First-principles data

isolated slab with 5 metal-atom layers built from bulk P42/nmc HfO2 in the (101) orientation, both surfaces with 4 × (2 F in place of one O) per 45 Å² cell each, indexed to a 3.6 Å × 3.6 Å × 5.2 Å cell by r²SCAN+rVV10 (remark: not checked against measurements; it may have no barrier to the lower form; only metastable) => surface relaxation of the metal-layer spacing d_1,2 compared with the bulk crystal (first layer outermost, mean of both surfaces) 13.2 %, surface relaxation of the metal-layer spacing d_2,3 compared with the bulk crystal (first layer outermost, mean of both surfaces) 0.8 %
α-cristobalite SiO2(101) with 4.9 single silanols per nm², etch step (*O)3SiF + SF4(g) → (*O)2SiF2 + *OSF3 (SF4 breaking the Si-O back bond), 1.63 nm² cell by r²SCAN+rVV10 (remark: so low a frequency is only rough) => lower bound for the imaginary wavenumber at the transition state 108 cm^-1
the reaction CH3CHC(O)CHCCHC* + O* → CH2CHC(O)CHCCHC* + OH* on Ru(0001) by rev-vdW-DF2 (remark: not checked against measurements) => surface reaction energy ΔE, each adsorbate in its own cell 0.21 eV
oxygen vacancy (V_O) in low-density amorphous InGaZnO4 (ρ = 5.24 g/cm³), 168-atom model no. 6 by HISS + transition-state theory with r²SCAN prefactors (remark: a learned potential made the glass; not checked against measurements; corrected for the glass's own relaxation) => log10 of the defect diffusion coefficient in cm²/s for charge state +2 at 100 °C -27.3, log10 of the defect diffusion coefficient in cm²/s for charge state +2 at 200 °C -21.4, log10 of the defect diffusion coefficient in cm²/s for charge state +2 at 300 °C -17.5, log10 of the defect diffusion coefficient in cm²/s for charge state +2 at 400 °C -14.8
W(110)-(2×1)-O (0.5 ML, threefold hollow sites), tetrakis(dimethylamido)hafnium adsorbed, 1.13 nm² surface unit cell, gas-phase pressure of 10 Pa by transition-state theory on r²SCAN+rVV10 (remark: not checked against measurements; the adsorbed molecule has a nearly broken bond) => log₁₀ of the equilibrium fractional surface coverage of the undissociated molecule at 250 °C, reactions excluded 0.0
biaxially strained Cl-covered Si(001)-(2×1), ε = +3.0%, reaction H(g) + Cl* → HCl(g) (abstraction by a radical) at a surface Si atom, 2.51 nm² supercell by transition-state theory on HSE06-D3(BJ)//r²SCAN+rVV10 with a CCSD(T) cluster correction (remark: r2SCAN+rVV10 missed its lab check on barriers) => lg(r/s⁻¹) per free surface site, gas → TS, 1 Torr, 400 °C 2.2, lg(r/s⁻¹) per free surface site, gas → TS, 1 Torr, 600 °C 3.1, lg(r/s⁻¹) per free surface site, gas → TS, 1 Torr, 800 °C 3.7, lg(r/s⁻¹) per free surface site, gas → TS, 1 Torr, 1000 °C 4.1
SiH3SiH2 adsorbed on Si-terminated CoSi2(111) precovered with 6.3 CH2CHCH2 per nm², 1.12 nm² cell by optB88-vdW//rev-vdW-DF2 (remark: the same calculation in rev-vdW-DF2 missed its lab check on clean surfaces; the surface itself rearranges; the layer rearranges into a higher form than its reference, and a lower one may exist; the search may have missed a lower arrangement of the layer) => formation energy referenced to gas-phase SiH4 and H2 0.62 eV
SiClF2 adsorbed on the Si-terminated (112) surface of tetragonal MoSi2 by r²SCAN+rVV10//rev-vdW-DF2 (remark: the same calculation in rev-vdW-DF2 missed its lab check; some starts fell apart, so it may be short-lived) => formation energy with HF(g), SiH4(g), HCl(g) and H2(g) as reference species -4.49 eV
Mo(110) clean surface, reaction BH3 → BH2* + H* (dissociative adsorption), 1.12 nm² supercell by r²SCAN+rVV10 (remark: not checked against measurements) => adsorption energy prior to reaction, negative for binding -3.18 eV, energy change on going from the separated reactants to the product -3.17 eV, reaction energy at the most stable site found, from separated reactants to product -3.49 eV
F on O's site in a stack of amorphous SiO2 between Ru(0001) electrodes with 1.1 more O per nm², 4.6 Å from the electrode's outer plane at interface 1, in the amorphous SiO2, at a site bonded to 2 Si, 10.5×10¹³ per cm² by LAK (remark: one site in one model) => defect charge state q at the Fermi level of the electrode 1 e, number of electrons transferred from the defect to the electrode (Bader) 0.58, q_B(F), the net Bader charge -0.91 e
gas-phase reaction RuCp(allyl)(CO) → Ru(allyl)(CO) + Cp by r²SCAN-D4//PBE0-D3(BJ) (remark: not checked against measurements) => ΔH_diss(298 K) of the bond 410.5 kJ/mol